Calculated properties

crystal; symmetry; system; method; result
RuZr₂Ge₂; P4/mbm, no. 127; V_Ru (q = 0) center, calculated in a cell of 30 atoms; HSE06; density of states within about 0.4 eV of the Fermi level 0.266 states/eV per atom
AgPd₃Ca₂Sb₄; P-4m2, no. 115; Ca_Pd (q = 0) center (5-fold site), calculated in a cell of 30 atoms; v2-sregTM; density of states within about 0.4 eV of the Fermi level 0.414 states/eV per atom
GaPt₅As; P4/mmm, no. 123; Sn_As center, 1 in every 4 substituted; HSE06; density of states within about 0.4 eV of the Fermi level 0.198 states/eV per atom
Li4Pt3Si; R32; Sn substituting for Si, 1 in 4; r²SCAN; density of states within about 0.4 eV of the Fermi level 0.253 states/eV per atom
InZn₂Sc₃; P4/mmm, no. 123; W_Sc center (8-fold site), 1 in every 12 substituted; vdW-DF-cx; density of states within about 0.4 eV of the Fermi level 0.692 states/eV per atom
G-phase Al₁₂Mn; -; Cr_Al center, 1 in every 24 substituted; PBEsol; "density of states within about 0.4 eV of the Fermi level 0.421 states/eV per atom; spin polarisation near the Fermi level 0.90 %; net spin moment of the cell 3.106 μB; largest spin moment on one atom 2.386 μB"
FeTi₂LaO₆; R3, no. 146; V_Fe (q = 0) center, calculated in a cell of 40 atoms; r²SCAN; "density of states within about 0.4 eV of the Fermi level 0.298 states/eV per atom; spin polarisation near the Fermi level -55.88 %; net spin moment of the cell 10.03 μB; largest spin moment on one atom 3.618 μB"
AlInAsSb; Pmmn, no. 59; -; HSE12s; density of states within about 0.4 eV of the Fermi level 0.341 states/eV per atom